Simulation summary

W2MoS4Te2, neutral Te-on-S antisite (site 4 of 4) in a sheet, 27-atom cell / HSE06 hybrid DFT (remark: doubtful) / electron affinity: 3.19 eV
(1 0 1) tetragonal SnZr₂ surface (space group I4/mmm), 13.8 Å thin film / GGA-PBEsol / work function: 3.22 eV
cubic CuNiCoSi (space group F4̄3m) / GGA-PBEsol / density of states within about 0.4 eV of the Fermi level: 0.616 states/eV per atom / largest spin moment on one atom: 0.000 μB
triclinic Nb₂AlLuO₈ (space group P1), substitutional Hf on the Nb site (Hf_Nb) (6-fold site), 1 out of 6 / N12 (remark: doubtful) / theoretical widest gap near the Fermi level: 2.228 eV
CaPdGe (space group P21/c), (010) surface, 8.6 Å film / HSE06 hybrid DFT (remark: doubtful: it includes the strain energy of another functional's geometry) / surface energy: 1.08 J/m²
tetragonal Cs₂I₃BrF₂ (space group I4mm) / r²SCAN+rVV10 / theoretical band gap: 1.64 eV
rhombohedral HgCa₂I₄ (space group R3̄m), two-dimensional structure, 1-layer slab / SCAN+rVV10 / ionization potential: 6.57 eV
SnNiSc, (100)-cut slab, thickness ~10 Å, In replacing the outermost Sn atoms / HSE06 hybrid DFT / theoretical band gap: 0.00 eV
(0 1 0) monoclinic MnLiF₄ surface (space group P2₁/c), 7.0 Å thin film / LDA+U / electron affinity: 6.07 eV
(1 0 1) tetragonal MoV₈ surface (space group I4/mmm), 11.3 Å thin film / r2SCAN meta-GGA / mean distance to the nearest neighbour: 2.477 Å / distance between the film's outermost nuclei: 9.987 Å / shortest distance between two atoms: 2.376 Å
(1 0 0) orthorhombic PtTe₅ surface (space group Cmmm), 8.2 Å thin film / optB86b-vdW (remark: doubtful: it includes the strain energy of another functional's geometry) / surface energy: 0.72 J/m²
monoclinic Ti₂FeKO₆ (space group C2/c), substitutional N on the O site (N_O) (site 3 of 3), 1 out of 24 / r2SCAN meta-GGA (remark: not the ground state) / net spin moment of the cell: 19 μB / largest spin moment on one atom: 3.798 μB